DFT results

Compound  Symmetry  Functional  Result
C10H18P2Pb  C2/c  r2SCAN+rVV10  electron density-of-states effective mass 0.98 m_e; conduction band effective density of states N_c at 300 K 2.4e+19 per cm³; CB1–CB2 separation 0.53 eV; effective mass of holes 1.3 m_e; valence band DOS mass 2.3 m_e; N_V (300 K) 8.8e+19 per cm³
LaCoIrO6  P312  r2SCAN+U  electron density-of-states effective mass 6.7 m_e; conduction band effective density of states N_c at 300 K 4.4e+20 per cm³; spacing of the two lowest conduction bands in the spin channel of the CBM 0.15 eV; effective mass of holes 11 m_e; valence band DOS mass 14 m_e; N_V (300 K) 1.3e+21 per cm³
V5O12  P1  r2SCAN+U  electron density-of-states effective mass 3.3 m_e; conduction band effective density of states N_c at 300 K 1.5e+20 per cm³; spacing of the two lowest conduction bands in the spin channel of the CBM 0.09 eV; opposite-spin CB edge relative to the overall CB minimum 0.10 eV; effective mass of holes 3.7 m_e; valence band DOS mass 2.3 m_e
trigonal RbPbLaBr₆  P-31c  r2SCAN+rVV10  electron density-of-states effective mass 33 m_e; conduction band effective density of states N_c at 300 K 4.8e+21 per cm³; CB1–CB2 separation 0.00 eV; effective mass of holes 11 m_e; valence band DOS mass 15 m_e; N_V (300 K) 1.4e+21 per cm³